Computed values

[DFT-r2SCAN] tetragonal MgGa2O4 [P4122, No. 91], at 300 K: wavenumber below which modes carry 50% of the heat in a polycrystal with 100 nm grains = 107 cm^-1, wavenumber below which modes carry 90% of the heat in a polycrystal with 100 nm grains = 218 cm^-1